Q: What does G0W0@r2SCAN give for rhombohedral ordered MgSe$_{0.2}$S$_{0.8}$ in #166?
A: The complexity factor of the electrons by G0W0 is 3.1, the electron mass by G0W0, in the lightest direction is 0.34 mₑ, the electron mass by G0W0, in the heaviest direction is 0.34 mₑ, the assured complexity factor of the electrons by G0W0 is 3.1 and the assured density-of-states mass of the electrons by G0W0 is 0.71 mₑ.

Task: estimate the G0W0@r2SCAN result for Ag2HgGeSeS3 in Cm.
Answer: complexity factor of the electrons by G0W0 0.9, electron mass by G0W0, in the lightest direction 0.13 mₑ, electron mass by G0W0, in the heaviest direction 0.16 mₑ, assured complexity factor of the electrons by G0W0 0.9 and assured density-of-states mass of the electrons by G0W0 0.13 mₑ

Q: What does G0W0@r2SCAN give for Ag2InGaS4 in I-4?
A: The complexity factor of the electrons by G0W0 is 0.9, the electron mass by G0W0, in the lightest direction is 0.17 mₑ, the electron mass by G0W0, in the heaviest direction is 0.18 mₑ, the assured complexity factor of the electrons by G0W0 is 0.9 and the assured density-of-states mass of the electrons by G0W0 is 0.17 mₑ.

Q: What does G0W0@r2SCAN give for CaSnN2 in Pna21?
A: The complexity factor of the electrons by G0W0 is 1, the electron mass by G0W0, in the lightest direction is 0.24 mₑ, the electron mass by G0W0, in the heaviest direction is 0.28 mₑ, the assured complexity factor of the electrons by G0W0 is 1 and the assured density-of-states mass of the electrons by G0W0 is 0.25 mₑ.